DFT results

| crystal | symmetry | system | method | remark | result |
|---|---|---|---|---|---|
| VCr2Mn | F-43m | neutral chromium vacancy (Vac_Cr) (next to 4 Cr and 4 V), 32-atom supercell | r2SCAN | doubtful | average nearest-neighbor outward relaxation at the defect site -0.015 angstrom; maximum displacement of a host atom from its unrelaxed position 0.037 angstrom |
| Pd8Ge | I4/mmm | neutral palladium vacancy (VPd) (next to 1 Ge and 11 Pd), 27-atom supercell | r2SCAN | - | average nearest-neighbor outward relaxation at the defect site -0.040 angstrom; maximum displacement of a host atom from its unrelaxed position 0.108 angstrom |
| Ti5TaAl2C4 | P-3m1 | neutral aluminum-on-titanium antisite defect (AlTi) (site 2 of 3), 48-atom supercell | r2SCAN | - | average nearest-neighbor outward relaxation at the defect site 0.024 angstrom; maximum displacement of a host atom from its unrelaxed position 0.025 angstrom |
| BiSb5Se6Te3 | P1 | neutral selenium vacancy (VSe) (site 6 of 6), 30-atom supercell | r2SCAN+D3(BJ) | - | average nearest-neighbor outward relaxation at the defect site -0.069 angstrom; maximum displacement of a host atom from its unrelaxed position 0.288 angstrom |
| HfZrAg | P4/nmm | neutral Hf vacancy, 24-atom cell | r2SCAN | - | average nearest-neighbor outward relaxation at the defect site -0.007 angstrom; maximum displacement of a host atom from its unrelaxed position 0.068 angstrom |
| SnGe7SeTe7 | P1 | neutral tellurium vacancy (VTe) (site 2 of 7), 32-atom supercell | PBEsol | doubtful: a label or description may not fit the structure that was computed | average nearest-neighbor outward relaxation at the defect site -0.571 angstrom |
| Ti2MnPt2PdAl2 | P-4m2 | neutral platinum vacancy (VPt) (next to 4 Al, 4 Mn and 4 Ti), 32-atom supercell | PBEsol | - | average nearest-neighbor outward relaxation at the defect site -0.091 angstrom; maximum displacement of a host atom from its unrelaxed position 0.324 angstrom |
| Sc4IrCo2 | R-3m | neutral iridium-on-scandium antisite defect (IrSc) (11-fold site), 28-atom supercell | r2SCAN | - | average nearest-neighbor outward relaxation at the defect site -0.110 angstrom; maximum displacement of a host atom from its unrelaxed position 0.185 angstrom |
| Sc3PdAg2 | P4/mmm | neutral palladium-on-scandium antisite defect (PdSc) (14-fold site), 24-atom supercell | r2SCAN | - | average nearest-neighbor outward relaxation at the defect site -0.015 angstrom; maximum displacement of a host atom from its unrelaxed position 0.483 angstrom |
| Ni3Cu2Al | P-3 | neutral nickel-on-aluminum antisite defect (NiAl), 36-atom supercell | r2SCAN | - | average nearest-neighbor outward relaxation at the defect site -0.025 angstrom; maximum displacement of a host atom from its unrelaxed position 0.040 angstrom |
| Ba3LaAu4 | P4/mmm | neutral gold-on-lanthanum antisite defect (AuLa), 32-atom supercell | r2SCAN | - | average nearest-neighbor outward relaxation at the defect site 0.068 angstrom; maximum displacement of a host atom from its unrelaxed position 0.489 angstrom |
| Ti3MnPd4 | P4/mmm | neutral manganese-on-titanium antisite defect (MnTi) (8-fold site), 32-atom supercell | PBEsol | - | average nearest-neighbor outward relaxation at the defect site 0.012 angstrom; maximum displacement of a host atom from its unrelaxed position 0.012 angstrom |
| InGaP2 | P-4m2 | neutral P-on-In antisite (site 1 of 2), 32-atom cell | r2SCAN | doubtful: the cell, or its vacuum, may be too small for this result | average nearest-neighbor outward relaxation at the defect site -0.128 angstrom; maximum displacement of a host atom from its unrelaxed position 0.424 angstrom |
| HfIrGe | P63mc | neutral hafnium-on-germanium antisite defect (HfGe), 36-atom supercell | r2SCAN | - | average nearest-neighbor outward relaxation at the defect site 0.075 angstrom; maximum displacement of a host atom from its unrelaxed position 0.240 angstrom |
| Zr6PtGe2 | P31m | neutral platinum-on-zirconium antisite defect (PtZr) (4-fold site), 27-atom supercell | r2SCAN | - | average nearest-neighbor outward relaxation at the defect site 0.023 angstrom; maximum displacement of a host atom from its unrelaxed position 0.125 angstrom |
| InAl3P3As | C2 | neutral phosphorus-on-arsenic antisite defect (PAs), 48-atom supercell | r2SCAN | - | average nearest-neighbor outward relaxation at the defect site -0.059 angstrom; maximum displacement of a host atom from its unrelaxed position 0.062 angstrom |